Calculated properties

HSEsol run on SrMg₅In₂ in No. 71 finished: theoretical bandgap = 0.00 eV
r²SCAN run on Pb₂Sn₂HgS₅(010) slab in No. 8, 6.2 Å film finished: theoretical bandgap = 0.86 eV
HSE03 run on FePtCu₂ in No. 119 finished: theoretical bandgap = 0.00 eV
DFT-LDA run on ZrAgAl in No. 107 finished: theoretical bandgap = 0.00 eV
OFR2 run on BaSrSn₂Zn₂Sb₄ in No. 8 finished: theoretical bandgap = 0.00 eV
HSE run on Nb2Cu in I4/mcm, (101) surface, 13.3 Å film finished: theoretical bandgap = 0.00 eV
HSE run on Ca5ZnPb3 in P63/mcm, (10-10) surface, 8.1 Å film finished: theoretical bandgap = 0.00 eV
HSE run on Sc₃Ru₃BP₂(101̄0) slab in No. 189, 5.6 Å film finished: theoretical bandgap = 0.00 eV
r²SCAN run on ZrNiAl(101̄0) slab in No. 189, 17.8 Å film finished: theoretical bandgap = 0.00 eV
HSE run on Pd₈Au(100) slab in No. 139, 16.5 Å film finished: theoretical bandgap = 0.00 eV
HSE12s run on 1T-Li₂NiO₂ finished: theoretical bandgap = 6.07 eV
GGA-PBEsol run on SmTlS2 in R-3m, (11-20) surface, 4.1 Å film finished: theoretical bandgap = 0.00 eV
HSE12s run on Ga-III in I4/mmm finished: theoretical bandgap = 0.00 eV; vs measured: Ga (Cmce): band gap 0 eV (a metal, no gap)
HISS run on Pd₂SnSe₃(0001) slab in No. 164, 10.0 Å film finished: theoretical bandgap = 0.00 eV
HLE17 run on TiNi4Al5 in P4/mmm finished: theoretical bandgap = 0.00 eV
HSE run on CdSn2O2Br2 in C2/m, sheet, 3 layers finished: theoretical bandgap = 2.87 eV
r²SCAN run on ZrFeNiSi₂ in No. 119 finished: theoretical bandgap = 0.00 eV
HISS run on Sc₂PdAu in No. 123 finished: theoretical bandgap = 0.00 eV
HSE run on TiRh₈(110) slab in No. 139, 22.8 Å film finished: theoretical bandgap = 0.00 eV
MS-PBEl run on TaSn₂Se₆ in No. 12, freestanding sheet, 2 layers finished: theoretical bandgap = 0.00 eV
HSEsol run on SrSbAsO6 in P312, (11-20) surface, 10.2 Å film finished: theoretical bandgap = 4.18 eV
HSE run on SnGeSTe in Pm finished: theoretical bandgap = 0.83 eV
DFT-LDA run on Ti3B4 in Immm, (010) surface, 8.1 Å film finished: theoretical bandgap = 0.00 eV
r²SCAN run on Fe₃Co₄Ge₂(0001) slab in No. 164, 7.4 Å film finished: theoretical bandgap = 0.00 eV